DFT results

Q: What does r²SCAN give for ScZnMgAs₂ (P3m1) (remark: doubtful: the cell and its end members may not have kept one structure)?
A: The excess enthalpy over a mechanical mixture of P3̄m1 Mg₂ScAs₂ and P3̄m1 Zn₂ScAs₂ is -7.977 meV/atom.

Q: What does HSE give for Sc₃Zn₅MgAs₆ (R3) (remark: doubtful: it includes the strain energy of another functional's geometry)?
A: The excess enthalpy over a mechanical mixture of P3̄m1 Mg₂ScAs₂ and P3̄m1 Zn₂ScAs₂ is -0.029 meV/atom.